hydroxylated α-cristobalite SiO2(101) (4.9 single silanols/nm²), reaction O-[C3H9Si]* + MoO2Cl2 → O-MoOCl2(O[C3H9Si])* at a full inhibitor layer of (dimethylamino)trimethylsilane (bound by SiMe3(NMe2) + H* → SiC3H9* + C2H7N; 2.5 per nm²), less one molecule per cell,, 1.63 nm² cell by HSE06-D3(BJ)//r2SCAN+rVV10 (remark: not checked against measurements) → transition-state energy relative to the separated reactants 1.44 eV, activation barrier from the adsorbed state 2.28 eV, reaction energy with the products still adsorbed, referenced to the separated reactants -0.56 eV
amorphous HfO2 with 6.7 OH per nm², reaction O-H* + HfCp(NMe2)3 → O-Hf(C5H5)(NMe2)2* + HNMe2 (HfCp(NMe2)3 = (cyclopentadienyl)tris(dimethylamido)hafnium) at a full inhibitor layer of hexanethiol (bound by HexSH + OH* → C6H13S* + H2O; 4.2 per nm²), less one molecule per cell,, 1.19 nm² cell by HSE06-D3(BJ)//r2SCAN+rVV10 (remark: not checked against measurements; a surface atom is drawn up, over an unknown barrier; an unconfirmed saddle; one patch of a glass that a learned potential made) → transition-state energy relative to the separated reactants 0.90 eV, activation barrier from the adsorbed state 1.84 eV, inhibitor-induced shift in transition-state energy (inhibited minus uninhibited surface, each at its best site) 2.65 eV
amorphous Al2O3 with 7.2 OH per 100 Å² of surface, reaction [C2H3O2]* + Mo(MeCp)(CO)2(NO) → [C2H3O2]Mo(MeCp)(CO)(NO)* + CO (Mo(MeCp)(CO)2(NO) = dicarbonyl(methylcyclopentadienyl)(nitrosyl)molybdenum) at a full inhibitor layer of acetic acid (bound by AcOH + OH* → C2H3O2* + H2O; 5.4 per nm²), less one molecule per cell,, 1.11 nm² cell by HSE06-D3(BJ)//r2SCAN+rVV10 (remark: not checked against measurements; an unconfirmed saddle; one patch of a glass that a learned potential made; the reference layer relaxed to a lower form; the slab has a lower form) → transition-state energy relative to the separated reactants 1.07 eV, activation barrier from the adsorbed state 2.04 eV
clean (110) facet of W, reaction MoO2Cl2 → MoO2Cl2* (between the inhibitors) at a full inhibitor layer of butylphosphonic acid (bound by BuPO3H2 → PC4H10O3* + ½ H2; 5.4 per nm²), less one molecule per cell,, 1.48 nm² cell by optB88-vdW//r2SCAN+rVV10 (remark: not checked against measurements; the inhibitors move aside, over an unknown barrier; the reference layer relaxed to a lower form; the top may be a constrained point on the way into the layer) → transition-state energy relative to the separated reactants -0.75 eV
a-Si3N4 with an areal density of 4.3 per nm² for NH2 and 4.3 per nm² for NH, reaction N-H* + HfCp(NMe2)3 → N-Hf(C5H5)(NMe2)2* + HNMe2 (HfCp(NMe2)3 = (cyclopentadienyl)tris(dimethylamido)hafnium) at a full inhibitor layer of 1,2,4-triazole (bound by triazole + NH2* → C2H2N3* + NH3; 3.4 per nm²), less one molecule per cell,, 1.16 nm² cell by HSE06-D3(BJ)//r2SCAN+rVV10 (remark: not checked against measurements; a lower path may exist; an unconfirmed saddle; its edge-sharing tetrahedra may be unusually reactive; one patch of a glass that a learned potential made; the slab has a lower form) → transition-state energy relative to the separated reactants 0.24 eV, activation barrier from the adsorbed state 1.48 eV, inhibitor-induced shift in transition-state energy (inhibited minus uninhibited surface, each at its best site) 0.83 eV
clean (0001) facet of Ru, reaction Hf(NO3)4 → HfN4O12* (with its ring open) at a full inhibitor layer of aniline (bound by aniline → C6H6N* + ½ H2; 1.9 per nm²), less one molecule per cell,, 1.57 nm² cell by r2SCAN+rVV10 (remark: not checked against measurements; from a constrained structure, not a true saddle) → transition-state energy relative to the separated reactants -4.06 eV
clean (111) facet of Cu, reaction [C4H10N]* + Hf(NMe2)4 → NMe2* + [C4H10N]Hf(NMe2)3 (Hf(NMe2)4 = tetrakis(dimethylamido)hafnium) at a full inhibitor layer of butylamine (bound by BuNH2 → C4H10N* + ½ H2; 6.1 per nm²), less one molecule per cell,, 1.48 nm² cell by rev-vdW-DF2//r2SCAN+rVV10 (remark: not checked against measurements; a higher saddle may lie on the way; an inhibitor lifts off the surface, over an unknown barrier; includes a rearrangement of the surface; the top may be a constrained point on the way into the layer) → transition-state energy relative to the separated reactants 1.23 eV